Simulation summary

- Cd4MgBeS2Se4 in Cm: DFT (PBEsol) CBM effective mass 0.12 mₑ